In-Ga-Zn oxide (amorphous, 2:1:2 metal atomic ratio), O atom (bonded to 3 In and 1 Ga; to 2 In and 1 Ga without the defect; 3.33 Å from the defect) at an O vacancy (charge 0; the missing O was bonded to 3 In and 1 Zn; nearest metals In at 1.7 Å, Zn at 1.8 Å, In at 2.1 Å, In at 2.6 Å and Zn at 3.5 Å)
functional: r2SCAN
remark: such values missed their lab check; a learned potential made the glass
¹⁷O QCC (C_Q): -2.19 MHz
asymmetry parameter η of the electric field gradient tensor: 0.62

(La, Sc) co-substituted perovskite CaTiO3 (1 La on Ca sites and 1 Sc on Ti sites per 8 formula units), one special quasirandom structure, stress-free, space group P1, pseudo-cubic axes ordered a ≤ b ≤ c
functional: r2SCAN+rVV10
remark: not checked against measurements; the perovskite cell's tilts and polarity may come from its cation order; functionals disagree on how polar it is; the cell is polar, so this may be a frozen ferroelectric's response; includes local shifts around the defects
ionic contribution to the polarization based on formal charges: 6.0 μC/cm2

the reaction N2O* → NO* + N* on Ru(0001) precovered with 5.9 Cl per nm², 1.02 nm² cell
functional: harmonic transition-state theory on rev-vdW-DF2
remark: this method missed its lab check on clean surfaces' barriers
log10 k_fwd (s⁻¹) at 200 °C: 10.9
log10 k_fwd (s⁻¹) at 300 °C: 11.1
log10 k_fwd (s⁻¹) at 400 °C: 11.2
log10 of the reverse reaction rate per site in s⁻¹ at unit coverages and 300 °C: -5.1
log10 of the reactive sticking coefficient at 300 °C, neglecting site blocking by the layer: 0.0

hydroxylated α-cristobalite SiO2(101) (single silanols, 4.9 OH/nm²), loss peak (mostly the O-H stretch of weakly hydrogen-bonded OH bonded to Si) in the infrared difference spectrum (after less before, reacting groups only, field normal to the surface, 20 cm-1 line width) of the step O-SiMe3* + ZrCp(NMe2)3 → O-Zr(C5H5)(NMe2)2* + SiMe3(NMe2) (earlier: SiMe3(NMe2) binds at O-H and loses NMe2 as HNMe2), cell area 1.6 nm²
functional: r2SCAN+rVV10
remark: not checked against measurements; the product may have lower forms
decrease in IR intensity per cell (single-line equivalent, matched by peak height): 17 km/mol

AlCl3 adsorbed on Al-terminated γ-TiAl(110) precovered with 6.6 I per nm², 1.37 nm² cell
functional: r2SCAN+rVV10//rev-vdW-DF2
remark: the same calculation in rev-vdW-DF2 missed its lab check on clean surfaces; the surface itself rearranges; may include a further rebuilding of the surface; the slab's lower magnetic state isn't used; it binds differently on the clean surface
weakening of adsorption relative to the clean surface (positive if weaker): 1.26 eV

beta-trisilicon tetranitride, point defect Tc_Si, total spin moment of 1 μB in the -2 charge state and 0 μB in the -3 charge state, with a metastable structure in the -3 charge state
functional: r2SCAN
remark: one charge is never the lowest (negative U); a lower electronic state was found; one charge would lose its carrier to a band; such barriers missed their lab check, and real ones can be far lower
classical activation energy for electron capture at charge -2, from the CC diagram: 0.23 eV
ΔE_b for e⁻ capture (Marcus), initial charge state -2: 0.22 eV

aluminium nitride, (B_Al + Sc_Al) complex, charge state +1, total spin 1/2, point group approx. Cs
functional: DD-PBE0 on HSE06 geometries
combined contribution of all aluminum atoms to the net spin magnetisation: 0.01 electrons
combined contribution of all boron atoms to the net spin magnetisation: 0.00 electrons
combined contribution of all nitrogen atoms to the net spin magnetisation: 0.99 electrons
combined contribution of all scandium atoms to the net spin magnetisation: 0.00 electrons

reaction Rh(EtCp)(cod)* + O* → Rh(cod)* + cyclo[C(CH2CH3)(O)CHCHCHCH]* on Rh(111) precovered with 7.6 O per nm², 1.57 nm² cell, cod: 1,5-cyclooctadiene
functional: harmonic transition-state theory on optB88-vdW//rev-vdW-DF2
remark: the same calculation in rev-vdW-DF2 missed its lab check on clean surfaces' barriers; includes a transfer of charge that depends on the cell, and is probably overstated; the layer has a lower arrangement that the search missed; the barrier may be too high, as the path starts above the reactants' lowest state; the layer rearranges into a higher form than its reference, and a lower one may exist; the search may have missed a lower arrangement of the layer; the barrier may be too low, as DFT didn't follow the whole path; a lower path may have been missed; DFT didn't follow the whole path; may be too fast, as any rise to the separated fragments isn't counted
log10(k_f/s⁻¹) at 200 °C, per site at unit coverages: -10.4
log10(k_f/s⁻¹) at 300 °C, per site at unit coverages: -6.3
log10(k_f/s⁻¹) at 400 °C, per site at unit coverages: -3.5